Ta2O5 (amorphous), reaction Ta-O + HF → Ta-F + H-O of one molecule with one Ta-O bond, at one 1.84 Å bond picked as typical, with the attacked Ta bonded to 6 O, and the leaving O to 2 Ta at an angle of 145° to the bond by rev-vdW-DF2 on r²SCAN+rVV10 geometries (remark: barely checked against measurements; a learned potential made the glass; other bonds change too; probably about 0.2 eV too low, to judge by coupled cluster on molecules; the search is unsure in glasses with a metal; the attacked bond doesn't fully break; a higher saddle may lie on the way) -> transition-state energy (relative to the free gas and the empty glass) 1.42 eV, activation barrier (from the molecule's lowest state beside the bond) 1.42 eV
amorphous Al2O3 with 7.2 OH/nm², reaction [C4H10O3P]* + Mo(cht)(CO)3 → [C4H10O3P]Mo(cht)(CO)2* + CO (Mo(cht)(CO)3 = tricarbonyl(cycloheptatriene)molybdenum) at a full inhibitor layer of butylphosphonic acid (bound by BuPO3H2 + OH* → PC4H10O3* + H2O; 5.4 per nm²), less one molecule per cell,, 1.11 nm² cell by ωB97M-V//r²SCAN+rVV10 (remark: not checked against measurements; an unconfirmed saddle; one patch of a glass that a learned potential made; the reference layer relaxed to a lower form; the slab has a lower form) -> transition-state energy (relative to the separated reactants) 1.24 eV, activation barrier (from the adsorbed state) 2.11 eV
clean (0001) surface of ruthenium, reaction HfCp2Cl2 → Hf(C5H5)2Cl* + Cl* (HfCp2Cl2 = dichlorobis(cyclopentadienyl)hafnium) at a full inhibitor layer of aniline (bound by aniline → C6H6N* + ½ H2; 1.9 per nm²), less one molecule per cell,, 1.57 nm² cell by r²SCAN+rVV10 (remark: not checked against measurements; an unconfirmed saddle) -> transition-state energy (relative to the separated reactants) -1.67 eV, activation barrier (from the adsorbed state) 0.01 eV, shift of the transition-state energy by the inhibitor (inhibited less uninhibited surface, each at its best site) 0.58 eV
amorphous SiO2 with 4.1 OH/nm², reaction [C5H9O2]* + Mo(CO)6 → [C5H9O2]Mo(CO)5* + CO at a full inhibitor layer of pivalic acid (bound by tBuCOOH + OH* → C5H9O2* + H2O; 2.8 per nm²), 1.45 nm² cell by optB88-vdW//r²SCAN+rVV10 (remark: not checked against measurements; one patch of a glass that a learned potential made; the slab has a lower form) -> transition-state energy (relative to the separated reactants) 0.61 eV, activation barrier (from the adsorbed state) 1.35 eV, reaction energy (from the separated reactants to the adsorbed products) 0.28 eV, reaction energy (from the separated reactants to the separated products) 0.34 eV
clean (110) surface of tungsten, reaction SiH2I2 → SiH2I* + I* at a full inhibitor layer of (dimethylamino)trimethylsilane (bound by SiMe3(NMe2) → SiC5H14N* + ½ H2; 2.0 per nm²), 1.48 nm² cell by r²SCAN+rVV10 (remark: not checked against measurements; the inhibitors move aside, over an unknown barrier; the top may be a constrained point on the way into the layer) -> transition-state energy (relative to the separated reactants) 0.16 eV
amorphous Si3N4 with 4.3 NH2 and 4.3 NH per nm², reaction N-H* + Hf(MeCp)2Me(OMe) → N-Hf(MeCp)2(OMe)* + CH4 (Hf(MeCp)2Me(OMe) = methoxo(methyl)bis(methylcyclopentadienyl)hafnium) at a full inhibitor layer of acetylacetone (enol) (bound by Hacac + NH2* → C5H7O2* + NH3; 3.4 per nm²), 1.16 nm² cell by ωB97M-V//r²SCAN+rVV10 (remark: not checked against measurements; from a constrained structure, not a true saddle; its edge-sharing tetrahedra may be unusually reactive; one patch of a glass that a learned potential made; the slab has a lower form) -> transition-state energy (relative to the separated reactants) 7.04 eV, activation barrier (from the adsorbed state) 7.96 eV, shift of the transition-state energy by the inhibitor (inhibited less uninhibited surface, each at its best site) 7.07 eV
clean TiN(100), reaction [C2H3O2]* + Ru(EtCp)(dmpd) → dmpd* + [C2H3O2]Ru(EtCp)* (Ru(EtCp)(dmpd) = (2,4-dimethylpentadienyl)(ethylcyclopentadienyl)ruthenium) at a full inhibitor layer of acetic acid (bound by AcOH → C2H3O2* + ½ H2; 5.6 per nm²), less one molecule per cell,, 1.78 nm² cell by rev-vdW-DF2//r²SCAN+rVV10 (remark: not checked against measurements; from a constrained structure, not a true saddle) -> transition-state energy (relative to the separated reactants) 3.58 eV, activation barrier (from the adsorbed state) 4.59 eV
amorphous HfO2 with 6.7 OH/nm², reaction O-[C3H9Si]* + Hf(NEtMe)4 → O-Hf(NEtMe)3* + [C3H9Si]NEtMe (Hf(NEtMe)4 = tetrakis(ethylmethylamido)hafnium) at a full inhibitor layer of (dimethylamino)trimethylsilane (bound by SiMe3(NMe2) + H* → SiC3H9* + C2H7N; 2.5 per nm²), less one molecule per cell,, 1.19 nm² cell by optB88-vdW//r²SCAN+rVV10 (remark: not checked against measurements; one patch of a glass that a learned potential made; other bonds change too) -> transition-state energy (relative to the separated reactants) -0.21 eV, reaction energy (from the separated reactants to the adsorbed products) -1.79 eV, reaction energy (from the separated reactants to the separated products) -0.91 eV
clean (110) surface of copper, reaction [C4H9S]* + Hf(NMe2)4 → NMe2* + [C4H9S]Hf(NMe2)3 (Hf(NMe2)4 = tetrakis(dimethylamido)hafnium) at a full inhibitor layer of butanethiol (bound by BuSH → C4H9S* + ½ H2; 5.6 per nm²), 1.08 nm² cell by r²SCAN+rVV10 (remark: not checked against measurements; a structure isn't fully relaxed; a surface atom is drawn up, over an unknown barrier; an inhibitor lifts off the surface, over an unknown barrier; includes a rearrangement of the surface; the top may be a constrained point on the way into the layer) -> transition-state energy (relative to the separated reactants) 2.05 eV
clean (110) surface of molybdenum, reaction [C6H5N]H* + TaCl5 → [C6H5N]TaCl4* + HCl at a full inhibitor layer of aniline (bound by aniline → C6H6N* + ½ H2; 2.6 per nm²), 1.54 nm² cell by rev-vdW-DF2//r²SCAN+rVV10 (remark: not checked against measurements) -> transition-state energy (relative to the separated reactants) 0.26 eV, activation barrier (from the adsorbed state) 1.13 eV, reaction energy (from the separated reactants to the adsorbed products) -0.30 eV, reaction energy (from the separated reactants to the separated products) 0.21 eV